DFT results

We ran r2SCAN shifted to the HSE06 gap on strontium orthogermanate in P2$_1$/m and found that its refractive index for 589 nm light polarised parallel to the b-axis is 1.74, its n(589 nm) at 46° from the a axis is 1.76 and its refractive index at 27° from [001] at a wavelength of 589 nm is 1.79.

We ran DFT (r2SCAN) on Ti$_3$Ag in P4/nmm and found that its DOS(E$_F$) is 1.04 per eV per atom.

When Cs3CdH5 in I4/mcm is calculated with r2SCAN shifted to the HSE06 gap, the refractive index n (λ → ∞) is 1.75, the high-frequency dielectric constant is 3.07, the index of refraction at 589 nm is 1.80, the zero-frequency electronic birefringence Δn(0) is 0.019, the optical birefringence at 589 nm is 0.023 and the V$_d$ is 21.

We ran DFT (r2SCAN) on Hg$_2$OsF$_8$ in P$\bar{1}$ and found that its volume per atom is 15 Å³ per atom.

We ran r2SCAN+rVV10 on Cd$_2$PbAs$_2$ in P$\bar{3}$m1 and found that its calculated energy band gap is 0.0 eV.

When rubidium dimolybdate in Ama2 is calculated with DFT (r2SCAN), the m$_e$* is 22.00 mₑ.

We ran DFT (r2SCAN) on Zr$_2$TiPt$_9$ in P4/mmm and found that its average interband ε₂ between 800 and 2500 nm is 22.

When Ra2FeNpO6 in I4/mmm is calculated with r2SCAN+U, the Fe-projected spin moment magnitude from a calculation with spin-orbit coupling is 3.37 Bohr magnetons, the Np-projected spin moment magnitude from a calculation with spin-orbit coupling is 1.07 Bohr magnetons and the total spin magnetization with SOC is 4.94 μB per formula unit.

We ran DFT (r2SCAN) on TiV$_4$Al$_5$ in P4/mmm and found that its volume per atom is 15 Å³ per atom.

When Y$_3$MgPd$_{12}$ in P4/mmm is calculated with DFT (r2SCAN), the shortest Mg–Pd bond length is 2.77 angstrom, the shortest Pd–Pd distance is 2.77 angstrom and the shortest Y–Pd bond length is 2.88 angstrom.

We ran r2SCAN+rVV10 on C$_{14}$H$_{14}$N$_2$O$_2$S in P$\bar{1}$ and found that its average QTAIM charge of C is 0.18 e, its average QTAIM charge of H is 0.10 e, its average QTAIM charge of O is -1.20 e, its average QTAIM charge of N is -0.86 e and its average QTAIM charge of S is 0.26 e.

We ran DFT (r2SCAN) on ZrRhIn$_2$ in Cmcm and found that its bulk modulus B$_0$ is 110 GPa.

When ruthenium-99 Mössbauer spectra of La$_2$Ru$_7$B$_8$ in P4$_2$/m is calculated with DFT (r2SCAN), the average Mössbauer isomer shift (IS) referenced to ruthenium metal is -0.23 mm/s.

We ran r2SCAN+rVV10 on C7H5NO3S in P21/c and found that its energy spacing of the two uppermost valence bands is 0.00 eV.

We ran DFT (r2SCAN) on Hf$_2$Al in P6$_3$/mmc and found that its intensity reflection coefficient at 450 nm is 50 %, its intensity reflection coefficient at 550 nm is 48 %, its intensity reflection coefficient at 633 nm is 49 % and its intensity reflection coefficient at 650 nm is 51 %.

We ran r2SCAN+rVV10 on Ba$_2$Sr$_2$Bi$_2$S in I4/mmm and found that its stiffness coefficient c$_{11}$ is 82.1 GPa, its stiffness coefficient c$_{12}$ is 8.1 GPa, its stiffness coefficient c$_{13}$ is 11.7 GPa, its stiffness coefficient c$_{33}$ is 75.2 GPa, its stiffness coefficient c$_{44}$ is 13.7 GPa and its stiffness coefficient c$_{66}$ is 17.6 GPa.